Computed values

compound	case	theory	remark	result
gas-phase silylation reaction VOCl₃ + Si₂H₆ → VO(SiH₃)Cl₂ + SiH₃Cl	-	transition-state theory with Eckart tunneling on r2SCAN-D4//ωB97X-D3(BJ)	not checked against measurements	log10 of the rate constant in cm³ molecule⁻¹ s⁻¹ (100 °C, high-pressure limit) -36.1; log10 of the rate constant in cm³ molecule⁻¹ s⁻¹ (200 °C, high-pressure limit) -31.6; log10 of the rate constant in cm³ molecule⁻¹ s⁻¹ (300 °C, high-pressure limit) -28.6; log10 of the rate constant in cm³ molecule⁻¹ s⁻¹ (400 °C, high-pressure limit) -26.4
the gas-phase abstraction WO2Cl2 + SiH3 → WO2Cl + SiH3Cl	-	transition-state theory with Eckart tunneling on PW6B95-D3(BJ)//ωB97X-D3(BJ)	not checked against measurements; overstated, as the saddle lies below the reactants; strong spin-orbit coupling is left out	log10 of the rate constant in cm³ molecule⁻¹ s⁻¹ (100 °C, high-pressure limit) -11.2; log10 of the rate constant in cm³ molecule⁻¹ s⁻¹ (200 °C, high-pressure limit) -11.6; log10 of the rate constant in cm³ molecule⁻¹ s⁻¹ (300 °C, high-pressure limit) -11.9; log10 of the rate constant in cm³ molecule⁻¹ s⁻¹ (400 °C, high-pressure limit) -12.1
gas-phase reaction MoOCl4 + Si(OCH3)(OSiH3)3 → MoO(CH3O)Cl3 + SiCl(OSiH3)3	second reactant: a molecular model of a methoxy group; surface modeled: silica	transition-state theory with Eckart tunneling on ωB97M-V//ωB97X-D3(BJ)	not checked against measurements	log10 of the rate constant in cm³ molecule⁻¹ s⁻¹ (100 °C, high-pressure limit) -24.0; log10 of the rate constant in cm³ molecule⁻¹ s⁻¹ (200 °C, high-pressure limit) -22.6; log10 of the rate constant in cm³ molecule⁻¹ s⁻¹ (300 °C, high-pressure limit) -21.6; log10 of the rate constant in cm³ molecule⁻¹ s⁻¹ (400 °C, high-pressure limit) -20.9
gas-phase silylation reaction SiH₃Cl + SiH₄ → Si₂H₆ + HCl	-	transition-state theory with Eckart tunneling on r2SCAN-D4//ωB97X-D3(BJ)	not checked against measurements	log10 of the rate constant in cm³ molecule⁻¹ s⁻¹ (100 °C, high-pressure limit) -42.9; log10 of the rate constant in cm³ molecule⁻¹ s⁻¹ (200 °C, high-pressure limit) -36.4; log10 of the rate constant in cm³ molecule⁻¹ s⁻¹ (300 °C, high-pressure limit) -32.1; log10 of the rate constant in cm³ molecule⁻¹ s⁻¹ (400 °C, high-pressure limit) -29.0
gas-phase oxidative addition Rh(C2H4)Cp + H2O → RhH(C2H4)Cp(OH)	-	transition-state theory with Eckart tunneling on ωB97M-V//ωB97X-D3(BJ)	this method missed its lab check on rates; may be far slower at low pressure	log10 of the rate constant in cm³ molecule⁻¹ s⁻¹ (100 °C, high-pressure limit) -19.0; log10 of the rate constant in cm³ molecule⁻¹ s⁻¹ (200 °C, high-pressure limit) -17.9; log10 of the rate constant in cm³ molecule⁻¹ s⁻¹ (300 °C, high-pressure limit) -17.1; log10 of the rate constant in cm³ molecule⁻¹ s⁻¹ (400 °C, high-pressure limit) -16.5
the gas-phase abstraction WH2Cp2 + NH2 → WHCp2 + NH3	-	transition-state theory with Eckart tunneling on ωB97M-V//ωB97X-D3(BJ)	not checked against measurements; overstated, as the saddle lies below the reactants; strong spin-orbit coupling is left out	log10 of the rate constant in cm³ molecule⁻¹ s⁻¹ (100 °C, high-pressure limit) -11.8; log10 of the rate constant in cm³ molecule⁻¹ s⁻¹ (200 °C, high-pressure limit) -11.9; log10 of the rate constant in cm³ molecule⁻¹ s⁻¹ (300 °C, high-pressure limit) -11.9; log10 of the rate constant in cm³ molecule⁻¹ s⁻¹ (400 °C, high-pressure limit) -11.9
TiF₄ + CH₃OH → Ti(CH₃O)F₃ + HF (gas-phase protonolysis)	-	transition-state theory with Eckart tunneling on r2SCAN-D4//ωB97X-D3(BJ)	the same calculation in ωB97M-V missed its lab check on rates	log10 of the rate constant in cm³ molecule⁻¹ s⁻¹ (100 °C, high-pressure limit) -14.9; log10 of the rate constant in cm³ molecule⁻¹ s⁻¹ (200 °C, high-pressure limit) -14.6; log10 of the rate constant in cm³ molecule⁻¹ s⁻¹ (300 °C, high-pressure limit) -14.4; log10 of the rate constant in cm³ molecule⁻¹ s⁻¹ (400 °C, high-pressure limit) -14.2
homogeneous gas reaction in which MoI₄ oxidatively adds HCl to afford MoHClI₄	-	transition-state theory with Eckart tunneling on ωB97M-V//ωB97X-D3(BJ)	this method missed its lab check on rates; needs a change of spin, so may be far slower; may be far slower at low pressure; a path in another spin may be far faster	log10 of the rate constant in cm³ molecule⁻¹ s⁻¹ (100 °C, singlet path, high-pressure limit) -34.6; log10 of the rate constant in cm³ molecule⁻¹ s⁻¹ (200 °C, singlet path, high-pressure limit) -30.1; log10 of the rate constant in cm³ molecule⁻¹ s⁻¹ (300 °C, singlet path, high-pressure limit) -27.0; log10 of the rate constant in cm³ molecule⁻¹ s⁻¹ (400 °C, singlet path, high-pressure limit) -24.9
gas-phase silylation reaction NbCl₅ + SiH₂Cl₂ → Nb(SiHCl₂)Cl₄ + HCl	-	transition-state theory with Eckart tunneling on CCSD(T)//ωB97X-D3(BJ)	not checked against measurements; its basis overbinds saddles with such heavy atoms, so the barrier is probably too low	log10 of the rate constant in cm³ molecule⁻¹ s⁻¹ (100 °C, high-pressure limit) -32.9; log10 of the rate constant in cm³ molecule⁻¹ s⁻¹ (200 °C, high-pressure limit) -29.0; log10 of the rate constant in cm³ molecule⁻¹ s⁻¹ (300 °C, high-pressure limit) -26.5; log10 of the rate constant in cm³ molecule⁻¹ s⁻¹ (400 °C, high-pressure limit) -24.7
gas-phase reaction Al(CH3)3 + B(OH)(OSiH3)2 → Al(OB(OSiH3)2)(CH3)2 + CH4	second reactant: a molecular model of boron's hydroxyl; surface modeled: silica	transition-state theory with Eckart tunneling on PW6B95-D3(BJ)//ωB97X-D3(BJ)	not checked against measurements; overstated, as the saddle lies below the reactants	log10 of the rate constant in cm³ molecule⁻¹ s⁻¹ (100 °C, high-pressure limit) -13.7; log10 of the rate constant in cm³ molecule⁻¹ s⁻¹ (200 °C, high-pressure limit) -14.0; log10 of the rate constant in cm³ molecule⁻¹ s⁻¹ (300 °C, high-pressure limit) -14.2; log10 of the rate constant in cm³ molecule⁻¹ s⁻¹ (400 °C, high-pressure limit) -14.3
gas-phase oxidative addition of NH₃ to Ru(tmm)(CO)₂ to give RuH(NH₂)(tmm)(CO)₂	tmm: trimethylenemethane	transition-state theory with Eckart tunneling on PW6B95-D3(BJ)//ωB97X-D3(BJ)	the same calculation in ωB97M-V missed its lab check on rates; may be far slower at low pressure; the pair may be trapped as a complex	log10 of the rate constant in cm³ molecule⁻¹ s⁻¹ (100 °C, high-pressure limit) -28.6; log10 of the rate constant in cm³ molecule⁻¹ s⁻¹ (200 °C, high-pressure limit) -25.4; log10 of the rate constant in cm³ molecule⁻¹ s⁻¹ (300 °C, high-pressure limit) -23.3; log10 of the rate constant in cm³ molecule⁻¹ s⁻¹ (400 °C, high-pressure limit) -21.7
gas-phase reaction WCl5 + Si(OH)(NH2)3 → W(OSi(NH2)3)Cl4 + HCl	second reactant: a molecular model of a silanol on nitride; surface modeled: silicon nitride	transition-state theory with Eckart tunneling on ωB97M-V//ωB97X-D3(BJ)	not checked against measurements; overstated, as the saddle lies below the reactants; strong spin-orbit coupling is left out	log10 of the rate constant in cm³ molecule⁻¹ s⁻¹ (100 °C, high-pressure limit) -11.8; log10 of the rate constant in cm³ molecule⁻¹ s⁻¹ (200 °C, high-pressure limit) -12.5; log10 of the rate constant in cm³ molecule⁻¹ s⁻¹ (300 °C, high-pressure limit) -13.0; log10 of the rate constant in cm³ molecule⁻¹ s⁻¹ (400 °C, high-pressure limit) -13.3
gas-phase reaction CH3C(O)OH + Si(OH)(OSiH3)3 → H2O + Si(OSiH3)3(OC(O)(CH3))	second reactant: a molecular model of a lone silanol; surface modeled: silica	transition-state theory with Eckart tunneling on PW6B95-D3(BJ)//ωB97X-D3(BJ)	not checked against measurements	log10 of the rate constant in cm³ molecule⁻¹ s⁻¹ (100 °C, high-pressure limit) -21.9; log10 of the rate constant in cm³ molecule⁻¹ s⁻¹ (200 °C, high-pressure limit) -21.0; log10 of the rate constant in cm³ molecule⁻¹ s⁻¹ (300 °C, high-pressure limit) -20.3; log10 of the rate constant in cm³ molecule⁻¹ s⁻¹ (400 °C, high-pressure limit) -19.8
the gas-phase reaction Al(CH3CH(CH3)O)(CH3)2 + Si(NH2)4 → Al(CH3CH(CH3)O)(CH3)(NH2) + Si(CH3)(NH2)3	second reactant: a molecular model of an amino group; surface modeled: silicon nitride	transition-state theory with Eckart tunneling on PBE0-D3(BJ)//ωB97X-D3(BJ)	not checked against measurements; the pair has a much lower bound form, so the molecule may stay on the site instead; another of the model's groups binds in the highest saddle, which may lie too low	log10 of the rate constant in cm³ molecule⁻¹ s⁻¹ (100 °C, high-pressure limit) -21.6; log10 of the rate constant in cm³ molecule⁻¹ s⁻¹ (200 °C, high-pressure limit) -20.8; log10 of the rate constant in cm³ molecule⁻¹ s⁻¹ (300 °C, high-pressure limit) -20.2; log10 of the rate constant in cm³ molecule⁻¹ s⁻¹ (400 °C, high-pressure limit) -19.8
gas-phase reaction Hf(CH3O)3Cp + B(OH)(OSiH3)2 → Hf(OB(OSiH3)2)(CH3O)2Cp + CH3OH	second reactant: a molecular model of boron's hydroxyl; surface modeled: silica	transition-state theory with Eckart tunneling on PBE0-D3(BJ)//ωB97X-D3(BJ)	not checked against measurements; overstated, as the saddle lies below the reactants	log10 of the rate constant in cm³ molecule⁻¹ s⁻¹ (100 °C, high-pressure limit) -15.5; log10 of the rate constant in cm³ molecule⁻¹ s⁻¹ (200 °C, high-pressure limit) -16.0; log10 of the rate constant in cm³ molecule⁻¹ s⁻¹ (300 °C, high-pressure limit) -16.2; log10 of the rate constant in cm³ molecule⁻¹ s⁻¹ (400 °C, high-pressure limit) -16.3
the gas-phase ligand exchange IrCp(CO)2 + AlCl3 → IrCl(CO)2 + AlCpCl2	-	transition-state theory with Eckart tunneling on ωB97M-V//ωB97X-D3(BJ)	not checked against measurements; in ωB97M-V at 300 °C it's limited by the products' separation, so only an upper bound; one step's saddle wasn't found in DFT; the pair may be trapped as a complex	log10 of the rate constant in cm³ molecule⁻¹ s⁻¹ (100 °C, high-pressure limit) -29.6; log10 of the rate constant in cm³ molecule⁻¹ s⁻¹ (200 °C, high-pressure limit) -25.0; log10 of the rate constant in cm³ molecule⁻¹ s⁻¹ (300 °C, high-pressure limit) -22.0; log10 of the rate constant in cm³ molecule⁻¹ s⁻¹ (400 °C, high-pressure limit) -19.8
gas-phase reaction HN(CH3)2 + SiH(NH2)3 → H2 + Si(NH2)3(N(CH3)2)	second reactant: a molecular model of a hydride on nitride; surface modeled: silicon nitride	transition-state theory with Eckart tunneling on CCSD(T)//ωB97X-D3(BJ)	not checked against measurements	log10 of the rate constant in cm³ molecule⁻¹ s⁻¹ (100 °C, high-pressure limit) -31.3; log10 of the rate constant in cm³ molecule⁻¹ s⁻¹ (200 °C, high-pressure limit) -28.1; log10 of the rate constant in cm³ molecule⁻¹ s⁻¹ (300 °C, high-pressure limit) -25.9; log10 of the rate constant in cm³ molecule⁻¹ s⁻¹ (400 °C, high-pressure limit) -24.3
gas-phase ligand exchange Cu(Me-amd) + AlCl3 → CuCl + Al(Me-amd)Cl2	Me-amd: N,N'-dimethylacetamidinate	transition-state theory with Eckart tunneling on r2SCAN-D4//ωB97X-D3(BJ)	not checked against measurements; in ωB97M-V at 300 °C it's limited by collisions, so only an upper bound; overstated, as the saddle lies below the reactants; the pair may be trapped as a complex	log10 of the rate constant in cm³ molecule⁻¹ s⁻¹ (100 °C, high-pressure limit) -9.6; log10 of the rate constant in cm³ molecule⁻¹ s⁻¹ (200 °C, high-pressure limit) -9.5; log10 of the rate constant in cm³ molecule⁻¹ s⁻¹ (300 °C, high-pressure limit) -9.5; log10 of the rate constant in cm³ molecule⁻¹ s⁻¹ (400 °C, high-pressure limit) -9.5
gas-phase reaction HCl + SiF(OSiH3)3 → HF + SiCl(OSiH3)3	second reactant: a molecular model of a fluoride; surface modeled: silica	transition-state theory with Eckart tunneling on r2SCAN-D4//ωB97X-D3(BJ)	not checked against measurements	log10 of the rate constant in cm³ molecule⁻¹ s⁻¹ (100 °C, high-pressure limit) -35.5; log10 of the rate constant in cm³ molecule⁻¹ s⁻¹ (200 °C, high-pressure limit) -30.8; log10 of the rate constant in cm³ molecule⁻¹ s⁻¹ (300 °C, high-pressure limit) -27.8; log10 of the rate constant in cm³ molecule⁻¹ s⁻¹ (400 °C, high-pressure limit) -25.6
metathesis reaction CrO₂Cl₂ + Al(CH₃)₃ → CrO₂(CH₃)Cl + Al(CH₃)₂Cl in the gas phase	-	transition-state theory with Eckart tunneling on PBE0-D3(BJ)//ωB97X-D3(BJ)	not checked against measurements	log10 of the rate constant in cm³ molecule⁻¹ s⁻¹ (100 °C, high-pressure limit) -16.2; log10 of the rate constant in cm³ molecule⁻¹ s⁻¹ (200 °C, high-pressure limit) -16.0; log10 of the rate constant in cm³ molecule⁻¹ s⁻¹ (300 °C, high-pressure limit) -15.9; log10 of the rate constant in cm³ molecule⁻¹ s⁻¹ (400 °C, high-pressure limit) -15.8
homogeneous gas reaction in which Co(CO)₃ oxidatively adds Si₂H₆ to afford Co(SiH₃)₂(CO)₃	-	transition-state theory with Eckart tunneling on r2SCAN-D4//ωB97X-D3(BJ)	the same calculation in ωB97M-V missed its lab check on rates; overstated, as the saddle lies below the reactants; may be far slower at low pressure	log10 of the rate constant in cm³ molecule⁻¹ s⁻¹ (100 °C, high-pressure limit) -9.5; log10 of the rate constant in cm³ molecule⁻¹ s⁻¹ (200 °C, high-pressure limit) -9.8; log10 of the rate constant in cm³ molecule⁻¹ s⁻¹ (300 °C, high-pressure limit) -10.4; log10 of the rate constant in cm³ molecule⁻¹ s⁻¹ (400 °C, high-pressure limit) -10.9
TiF₄ + SiCl₃ → TiF₃ + SiCl₃F (abstraction, gas phase)	-	transition-state theory with Eckart tunneling on PBE0-D3(BJ)//ωB97X-D3(BJ)	not checked against measurements	log10 of the rate constant in cm³ molecule⁻¹ s⁻¹ (100 °C, high-pressure limit) -18.8; log10 of the rate constant in cm³ molecule⁻¹ s⁻¹ (200 °C, high-pressure limit) -17.8; log10 of the rate constant in cm³ molecule⁻¹ s⁻¹ (300 °C, high-pressure limit) -17.2; log10 of the rate constant in cm³ molecule⁻¹ s⁻¹ (400 °C, high-pressure limit) -16.7
metathesis reaction Ga(CH₃)₃ + Si₂H₆ → GaH(CH₃)₂ + CH₃SiH₂SiH₃ in the gas phase	-	transition-state theory with Eckart tunneling on CCSD(T)//ωB97X-D3(BJ)	not checked against measurements; its basis overbinds saddles with such heavy atoms, so the barrier is probably too low	log10 of the rate constant in cm³ molecule⁻¹ s⁻¹ (100 °C, high-pressure limit) -30.8; log10 of the rate constant in cm³ molecule⁻¹ s⁻¹ (200 °C, high-pressure limit) -27.4; log10 of the rate constant in cm³ molecule⁻¹ s⁻¹ (300 °C, high-pressure limit) -25.1; log10 of the rate constant in cm³ molecule⁻¹ s⁻¹ (400 °C, high-pressure limit) -23.5
addition reaction VOCl₃ + HCl → V(OH)Cl₄ in the gas phase	-	transition-state theory with Eckart tunneling on ωB97M-V//ωB97X-D3(BJ)	not checked against measurements; may be far slower at low pressure	log10 of the rate constant in cm³ molecule⁻¹ s⁻¹ (100 °C, high-pressure limit) -30.7; log10 of the rate constant in cm³ molecule⁻¹ s⁻¹ (200 °C, high-pressure limit) -27.0; log10 of the rate constant in cm³ molecule⁻¹ s⁻¹ (300 °C, high-pressure limit) -24.6; log10 of the rate constant in cm³ molecule⁻¹ s⁻¹ (400 °C, high-pressure limit) -22.9
formation of atomic Cu and SiH₃I from CuI and SiH₃ by gas-phase abstraction	-	transition-state theory with Eckart tunneling on PBE0-D3(BJ)//ωB97X-D3(BJ)	not checked against measurements; overstated, as the saddle lies below the reactants	log10 of the rate constant in cm³ molecule⁻¹ s⁻¹ (100 °C, high-pressure limit) -9.4; log10 of the rate constant in cm³ molecule⁻¹ s⁻¹ (200 °C, high-pressure limit) -9.3; log10 of the rate constant in cm³ molecule⁻¹ s⁻¹ (300 °C, high-pressure limit) -9.3; log10 of the rate constant in cm³ molecule⁻¹ s⁻¹ (400 °C, high-pressure limit) -9.4
protonolysis reaction TiCl₄ + CH₃CH(CH₃)OH → Ti(CH₃CH(CH₃)O)Cl₃ + HCl in the gas phase	-	transition-state theory with Eckart tunneling on PW6B95-D3(BJ)//ωB97X-D3(BJ)	the same calculation in ωB97M-V missed its lab check on rates	log10 of the rate constant in cm³ molecule⁻¹ s⁻¹ (100 °C, high-pressure limit) -16.7; log10 of the rate constant in cm³ molecule⁻¹ s⁻¹ (200 °C, high-pressure limit) -16.3; log10 of the rate constant in cm³ molecule⁻¹ s⁻¹ (300 °C, high-pressure limit) -16.1; log10 of the rate constant in cm³ molecule⁻¹ s⁻¹ (400 °C, high-pressure limit) -15.9
homogeneous gas reaction in which Ni(PF₃)₃ oxidatively adds HCl to afford NiHCl(PF₃)₃	-	transition-state theory with Eckart tunneling on ωB97M-V//ωB97X-D3(BJ)	this method missed its lab check on rates; may be far slower at low pressure	log10 of the rate constant in cm³ molecule⁻¹ s⁻¹ (100 °C, high-pressure limit) -15.3; log10 of the rate constant in cm³ molecule⁻¹ s⁻¹ (200 °C, high-pressure limit) -14.9; log10 of the rate constant in cm³ molecule⁻¹ s⁻¹ (300 °C, high-pressure limit) -14.6; log10 of the rate constant in cm³ molecule⁻¹ s⁻¹ (400 °C, high-pressure limit) -14.4
gas-phase reaction Si(OCH3)3(CH2CH2CH3) + cyclo[OSiH2OSiH2OSiH2OSiH2] → Si(OCH3)2(CH2CH2CH3)(OSiH2OSiH2OSiH2OSiH2OCH3)	second reactant: a molecular model of a siloxane ring of four Si; surface modeled: silica	transition-state theory with Eckart tunneling on ωB97M-V//ωB97X-D3(BJ)	not checked against measurements	log10 of the rate constant in cm³ molecule⁻¹ s⁻¹ (100 °C, high-pressure limit) -29.0; log10 of the rate constant in cm³ molecule⁻¹ s⁻¹ (200 °C, high-pressure limit) -26.6; log10 of the rate constant in cm³ molecule⁻¹ s⁻¹ (300 °C, high-pressure limit) -25.0; log10 of the rate constant in cm³ molecule⁻¹ s⁻¹ (400 °C, high-pressure limit) -23.8
gas-phase reaction MoH2Cp2 + Si(O)(OSiH3)2 → MoH(OSiH(OSiH3)2)Cp2	second reactant: a molecular model of a silanone, which is an Si=O; surface modeled: silica	transition-state theory with Eckart tunneling on r2SCAN-D4//ωB97X-D3(BJ)	not checked against measurements; overstated, as the saddle lies below the reactants	log10 of the rate constant in cm³ molecule⁻¹ s⁻¹ (100 °C, high-pressure limit) -11.4; log10 of the rate constant in cm³ molecule⁻¹ s⁻¹ (200 °C, high-pressure limit) -12.4; log10 of the rate constant in cm³ molecule⁻¹ s⁻¹ (300 °C, high-pressure limit) -13.0; log10 of the rate constant in cm³ molecule⁻¹ s⁻¹ (400 °C, high-pressure limit) -13.4
the gas-phase abstraction Ru(C6H6)(chd) + H → Ru(cyclo[CH2CHCHCHCHCH])(C6H6) + H2	chd: 1,3-cyclohexadiene	transition-state theory with Eckart tunneling on PBE0-D3(BJ)//ωB97X-D3(BJ)	not checked against measurements	log10 of the rate constant in cm³ molecule⁻¹ s⁻¹ (100 °C, high-pressure limit) -11.6; log10 of the rate constant in cm³ molecule⁻¹ s⁻¹ (200 °C, high-pressure limit) -11.5; log10 of the rate constant in cm³ molecule⁻¹ s⁻¹ (300 °C, high-pressure limit) -11.4; log10 of the rate constant in cm³ molecule⁻¹ s⁻¹ (400 °C, high-pressure limit) -11.3
the gas-phase oxidative addition CuCl + H2 → CuH2Cl	-	transition-state theory with Eckart tunneling on PW6B95-D3(BJ)//ωB97X-D3(BJ)	the same calculation in ωB97M-V missed its lab check on rates; needs a change of spin, so may be far slower; may be far slower at low pressure; a path in another spin may be far faster	log10 of the rate constant in cm³ molecule⁻¹ s⁻¹ (100 °C, triplet path, high-pressure limit) -54.7; log10 of the rate constant in cm³ molecule⁻¹ s⁻¹ (200 °C, triplet path, high-pressure limit) -45.3; log10 of the rate constant in cm³ molecule⁻¹ s⁻¹ (300 °C, triplet path, high-pressure limit) -39.2; log10 of the rate constant in cm³ molecule⁻¹ s⁻¹ (400 °C, triplet path, high-pressure limit) -34.8
gas-phase reaction HCl + Si(OH)(OSiH3)3 → H2O + SiCl(OSiH3)3	second reactant: a molecular model of a lone silanol; surface modeled: silica	transition-state theory with Eckart tunneling on PW6B95-D3(BJ)//ωB97X-D3(BJ)	not checked against measurements	log10 of the rate constant in cm³ molecule⁻¹ s⁻¹ (100 °C, high-pressure limit) -26.4; log10 of the rate constant in cm³ molecule⁻¹ s⁻¹ (200 °C, high-pressure limit) -23.9; log10 of the rate constant in cm³ molecule⁻¹ s⁻¹ (300 °C, high-pressure limit) -22.2; log10 of the rate constant in cm³ molecule⁻¹ s⁻¹ (400 °C, high-pressure limit) -21.0